Simulation summary

Sr$_{3}$GaN$_{3}$ (0001) [P6$_{3}$/m] with a TiTe$_{2}$ (0001) [P$\bar{3}$m1] overlayer by r2SCAN+rVV10 (remark: this method failed a lab check: work of separation) => ideal work of separation 0.596 J m-2
AgYTe$_{2}$ (001) [P$\bar{4}$2$_{1}$m] with a CaMoO$_{4}$ (001) [I4$_{1}$/a] overlayer by r2SCAN+rVV10 => ideal work of separation 0.565 J m-2, smallest cross-interface atomic separation 2.42 Å, dipole potential step across the interface -0.840 eV
Cu (110) [Fm$\bar{3}$m] with a PaN (110) [Fm$\bar{3}$m] overlayer, fit 3 by r2SCAN+rVV10 => ideal work of separation 2.82 J m-2, smallest cross-interface atomic separation 2.16 Å, junction contact potential -1.75 eV
BaPd (010) [Cmcm] with a Cs (110) [Im$\bar{3}$m] overlayer by r2SCAN+rVV10 => ideal work of separation 0.234 J m-2, smallest cross-interface atomic separation 4.44 Å, junction contact potential 0.00483 eV
InSe (0001) [P$\bar{6}$m2] with a Pr$_{2}$O$_{2}$Se (0001) [P$\bar{3}$m1] overlayer by r2SCAN+rVV10 => ideal work of separation 0.444 J m-2, smallest cross-interface atomic separation 3.36 Å, dipole potential step across the interface 0.192 eV
HfO$_{2}$ (111) [Fm$\bar{3}$m] with a SrSn$_{2}$As$_{2}$ (0001) [R$\bar{3}$m] overlayer by r2SCAN+rVV10 (remark: this method failed a lab check: work of separation) => ideal work of separation 0.311 J m-2
F-43m NiMnSb(110) on R-3m CdCN2(01-12) by r2SCAN+rVV10 (remark: this method failed a lab check: work of separation) => ideal work of separation 0.864 J m-2
Fm-3m LaSb(100) on Fm-3m Cu(111), fit 2 by r2SCAN+rVV10 => ideal work of separation 1.77 J m-2, smallest cross-interface atomic separation 2.59 Å, junction contact potential -1.16 eV
Bi$_{4}$Te$_{3}$ (10$\bar{1}$4) [R$\bar{3}$m] with an AlSb (111)B [F$\bar{4}$3m] overlayer by r2SCAN+rVV10 => ideal work of separation 0.777 J m-2, smallest cross-interface atomic separation 2.61 Å, dipole potential step across the interface 0.280 eV
Ge (110) [Fd$\bar{3}$m] with an YPtSb (110) [F$\bar{4}$3m] overlayer by r2SCAN+rVV10 => ideal work of separation 1.69 J m-2, smallest cross-interface atomic separation 2.47 Å, dipole potential step across the interface -0.867 eV
Ba$_{2}$ZrO$_{4}$ (001) [I4/mmm] with a LiF (100) [Fm$\bar{3}$m] overlayer by r2SCAN+rVV10 => ideal work of separation 0.516 J m-2, smallest cross-interface atomic separation 1.92 Å, dipole potential step across the interface 0.643 eV
P-6m2 MoP(0001) on R-3m Ba3P2O8(0001) by r2SCAN+rVV10 (remark: this method failed a lab check: work of separation) => ideal work of separation 0.613 J m-2